compound, symmetry, system, method, remark, result, expt.
MgSnGe2O6, "R3, No. 146", "2D sheet, 2 layers thick", PBEsol, doubtful, ionization potential (IP) 5.9 eV, -
cubic K3Bi, Fm-3m, -, r2SCAN, -, a-axis length 8.607 Å, a = 8.805 Å (BiF3 type)